Simulation summary

With MACE-MPA-0 (machine-learned potential), we obtain for Ta4CN3 (P-3m1) a formation energy of -0.9 eV per atom. With SevenNet-l3i5 (machine-learned potential), we obtain for B7N6As (I-4m2) (remark: doubtful: it relaxed to a cell whose proportions differ from the given one's by over 8%) a formation energy of -0.9 eV per atom. With BLYP, we obtain for HfZrO4 (Cmmm) a formation energy of -3.7 eV per atom. With GGA-PBEsol, we obtain for TiW2CN2 (Amm2) a formation energy of -0.7 eV per atom. With optB86b-vdW, we obtain for Sn3SiO8 (P2/m) (remark: doubtful: it includes the strain energy of another functional's geometry) a formation energy of -2.1 eV per atom. With SCAN, we obtain for CuAuCl2 (P3m1) (remark: doubtful: it includes the strain energy of another functional's geometry) a formation energy of -0.2 eV per atom. With GGA-PBEsol, we obtain for HfNb2CN2 (P3m1) a formation energy of -1.2 eV per atom. With GGA-PBEsol, we obtain for In6P5As (P3m1) a formation energy of -0.2 eV per atom. With MS2, we obtain for NbSiC2 (P3m1) (remark: doubtful: it includes the strain energy of another functional's geometry) a formation energy of 0.2 eV per atom. Calculations on SnMg4SiO8 (P2/m) with GGA-PBE yield a formation energy of -2.4 eV per atom. Calculations on Pd8SiGe3 (P-6m2) with LAK (remark: doubtful: it includes the strain energy of another functional's geometry) yield a formation energy of -0.3 eV per atom. Calculations on ZrAl2SrO6 (I-42m) with MACE-MPA-0+D3(BJ) (machine-learned potential) yield a formation energy of -3.2 eV per atom. With GGA-PBE, we obtain for Nb3W3Zn4 (Amm2) a formation energy of 0.2 eV per atom. With GGA-PBE, we obtain for Ga2InSbAs2 (P3m1) (remark: doubtful: it includes the strain energy of another functional's geometry) a formation energy of -0.2 eV per atom. Calculations on Ca6As2Cl3Br3 (P-4m2) with PET-OMAD-S (machine-learned potential) yield a formation energy of -2.0 eV per atom. Calculations on Co2Ni2SnSi7 (Fmm2) with GGA-PBEsol (remark: doubtful: it includes the strain energy of another functional's geometry) yield a formation energy of -0.4 eV per atom.